First-principles data

Q: What does HSE06 (relaxed in HSE06) give for Cl_O in amorphous In-Ga-Zn-O (In:Ga:Zn = 2:2:1) (at an O site originally bonded to In at 2.12 Å, Zn at 2.13 Å, In at 2.19 Å, In at 2.25 Å, Fermi level at the conduction band minimum, against ½Cl2 and ½O2) (remark: a learned potential made the glass; not checked against measurements; one site in one model)?
A: The E<sub>f</sub> (q = +1) is 1.36 eV.

Task: estimate the HSE06 on r2SCAN geometries result for a Ga atom (bonded to 4 O; 3.03 Å from the defect) at interstitial H (charge -1; as a hydroxyl; nearest metals Ga at 2.4 Å, In at 2.5 Å, In at 2.6 Å, In at 2.8 Å and Ga at 3.0 Å) in a-InGaZnO<sub>4</sub> at a low density of 4.75 g/cm³ (remark: such values missed their lab check; a learned potential made the glass; it may ionize in a larger cell; metals trap two of the electrons, and in HSE06 such forms are almost never as stable as charge +1; the sign means little, as η is near 1).
Answer: ⁷¹Ga C_Q -22.2 MHz

Q: What does r2SCAN+rVV10 on rescaled rev-vdW-DF2 geometries give for Ag substituting for one Ir atom at a depth of 4.4 Å in Ir(111) (remark: the same calculation in rev-vdW-DF2 missed its lab check on pure metals)?
A: The substitution energy of Ag for Ir relative to bulk Ag and bulk Ir is 1.60 eV.

Q: What does transition-state theory on HSE06-D3(BJ)//r2SCAN+rVV10 give for the reaction Ru(C6H6)(chd) → Ru(C6H6)* + chd (Ru(C6H6)(chd) = (benzene)(1,3-cyclohexadiene)ruthenium) at a full inhibitor layer of bis(dimethylamino)dimethylsilane (bound by SiMe2(NMe2)2 + H* → SiC4H12N* + C2H7N; 2.1 per nm²) on amorphous SiO<sub>2</sub> with 4.1 OH/nm² (at a gas pressure of 10 Pa, in a 1.45 nm² simulation cell) (remark: not checked against measurements; from a constrained structure, not a true saddle; includes a rearrangement of the surface; one patch of a glass that a learned potential made; the constraint may raise the top; the products lie above the transition state; the slab has a lower form; with estimated vibrations)?
A: The common logarithm of the forward reaction rate coefficient (per second, from the adsorbed state) at 250 °C is -22.0.

Q: What does ωB97M-V/SMD//B3LYP-D4 give for the aqueous cleavage of the Si-Ge bond of Si(GeH3)F2-GeH3 (a cluster model of SiGe) by HF (3 further explicit waters, etchant at 1 mol/L, associative path) (remark: this method missed its lab check; in ωB97M-V/SMD it lies below a neighboring minimum, so is no barrier from that side)?
A: The Gibbs free energy of TS3 (2 H transfers) relative to the separated reactants at 25 °C is 51.5 kJ mol⁻¹.

Task: estimate the RPBE on r2SCAN geometries result for an Cu atom inserted into amorphous Ru<sub>50</sub>Ta<sub>50</sub> (inserted into the largest voids, then relaxed, average over sites) (remark: not checked against measurements; a learned potential made the glass).
Answer: insertion energy relative to bulk Cu 0.41 eV and solution energy at the saddle point of the lowest-barrier hop, relative to bulk Cu 1.44 eV

Task: estimate the LAK with a full core hole on r2SCAN geometries result for an O atom (neighbours Ga at 1.87 Å (which has 4 O), In at 2.13 Å (5 O), In at 2.16 Å (5 O)) in amorphous mixed oxide of indium, gallium and zinc in the atomic proportions 3:1:1 (quenched, defect-free, sample ID 4, 1 eV broadening applied, energy calibrant: measured ZnO peak) (remark: such values missed their lab check; a learned potential made the glass).
Answer: photon energy at which the O K-edge absorption cross section first reaches 0.25 Mb 532.12 eV, E<sub>centroid</sub> (O K-edge XAS, 528–548 eV) 538.64 eV, position of the 1st of 3 absorption peaks at the O K edge 534.3 eV, O K-edge photoabsorption peak location (no. 2 of 3) 540.7 eV and oxygen K-edge NEXAFS peak position (3rd peak out of 3) 547.2 eV

Q: What does a mean-field microkinetic model on rev-vdW-DF2 (worse than guessing on published processes) give for thermal ALD of Mo3Si on Si-terminated Mo3Si(110) from MoH2Cp2, then SiHCl3, then H2 (doses: 10 Pa for 2 s then 100 Pa for 10 s then 100 Pa for 10 s, with 5 s purges) (remark: this model missed its lab check; growth from the precursor alone may be false; the model has no sink for the precursor's carbon, so any that stays limits growth; some by-products' volatility is assumed; no growth of Mo3Si, with solid C favoured; that may be false, as this functional puts deposition too far uphill)?
A: The net Mo GPC at 200 °C is 0.00 atoms/nm², the net Si GPC at 200 °C is 0.00 atoms/nm², the net Mo GPC at 300 °C is 0.00 atoms/nm², the net Si GPC at 300 °C is 0.00 atoms/nm², the net Mo GPC at 400 °C is 0.00 atoms/nm² and the net Si GPC at 400 °C is 0.0062 atoms/nm².

Task: estimate the harmonic transition-state theory on rev-vdW-DF2 result for the dissociation of adsorbed Ta(CH<sub>3</sub>O)(NH) to adsorbed Ta(CH<sub>3</sub>O) and NH on N-terminated ε-TaN(10-11) (remark: this method missed its lab check on barriers; the saddle has no imaginary mode on a rigid slab).
Answer: log₁₀ of the forward rate constant k<sub>f</sub> (s⁻¹) at 200 °C 4.8, log₁₀ of the forward rate constant k<sub>f</sub> (s⁻¹) at 300 °C 6.1, log₁₀ of the forward rate constant k<sub>f</sub> (s⁻¹) at 400 °C 7.1 and log₁₀(k_−1/s⁻¹), reverse step, per site with θ = 1 for each reacting adsorbate, T = 300 °C 7.8

Task: estimate the PBEsol on r2SCAN+rVV10 geometries result for a vacuum-separated ZrO<sub>2</sub> (111) slab containing 5 cation planes and constructed from the non-centrosymmetric orthorhombic structure (space group Pca2_1) (polar c axis, 2 NH substituting for O per face in a 46 Å² surface cell) (remark: not checked against measurements).
Answer: E(parent bulk) − E(monoclinic P21/c bulk) 52.3 meV per cation

Task: estimate the r²SCAN result for Ag<sub>Mg</sub> in MgO (defect charge of -1).
Answer: off-centre shift of silver relative to the lattice site 0.00 Å

Q: What does harmonic transition-state theory on optB88-vdW//rev-vdW-DF2 give for the elementary step MoO<sub>2</sub>Br* + * → MoOBr* + O* on tetragonal MoSi<sub>2</sub>(112) with Si termination (remark: the same calculation in rev-vdW-DF2 missed its lab check on barriers)?
A: The log₁₀(k_−1/s⁻¹), reverse step, per site with θ = 1 for each reacting adsorbate, T = 300 °C is 3.0.

Q: What does r2SCAN+rVV10 give for a single Ru adatom on the Co(0001) surface alloy with 25 at.% Sn in the outermost layer (remark: this method missed its lab check on metal adatoms; the added element's arrangement is assumed)?
A: The E<sub>ads</sub> (vs. isolated atom, negative = bound) is -4.992 eV.

Task: estimate the LAK + Boltzmann transport with a constant mean free path result for SrPd2Si2 (space group I4/mmm) (r2SCAN structure) (remark: not checked against measurements).
Answer: transverse orbital magnetoresistance Δρ/ρ at Bλ = 100 T nm (averaged over three axes) 1.2 %, transverse orbital magnetoresistance Δρ/ρ at Bλ = 1000 T nm (averaged over three axes) 33 %, orbital Δρ/ρ (B ∥ I, three-axis average, Bℓ = 100 T nm) 0.71 % and orbital Δρ/ρ (B ∥ I, three-axis average, Bℓ = 1000 T nm) 17 %

Q: What does LDA on r2SCAN+rVV10 geometries give for an O vacancy at the 180° domain boundary on the (010) plane in polar Pca2₁ HfO<sub>2</sub> (Pbca-like boundary, tetragonal distortion in antiphase, polar layers in registry, net defect charge +2 e, at reduced coordinates (0.25, 0.75, 0.25) of the nonpolar parent phase, 3-fold O site, one defect every 53 Å² of boundary) (remark: not checked against measurements; uncorrected for its images' field, which can attract the wall)?
A: The defect–wall interaction energy, with attraction counted as positive is -0.003 eV and the absolute domain-to-domain energy difference of the defect is 0.000 eV.

Task: estimate the TASK on r2SCAN+rVV10 geometries result for 2H-MoSe<sub>2</sub> (P63/mmc) substitutionally doped with niobium to 6.7×10²⁰ cm⁻³ (4.17% of the molybdenum sites) (periodically doped bulk layered solid, neutral dopants, cell held at the pristine r2SCAN+rVV10 size and shape, no spin-orbit interaction) (remark: the same calculation in HSE06 missed its lab check; the sampled k-points may miss some valleys).
Answer: m*<sub>opt</sub> (undoped host + jellium, same hole concentration) 0.951 m0 and unscreened plasma energy E<sub>p</sub> of the host crystal with the same hole density compensated by jellium instead of dopant ions 0.988 eV